Computed values

- unsupported 10-cation-layer ZrO2 (-101) slab cleaved from the monoclinic P21/c phase, no adsorbates: r2SCAN+rVV10 (remark: not checked against measurements) surface stress along the cell's 5.23 Å edge (positive if tensile) -3.62 N/m, surface stress perpendicular to the cell's 5.23 Å edge (positive if tensile) 1.74 N/m, magnitude of the shear surface stress along the cell's 5.23 Å edge 0.03 N/m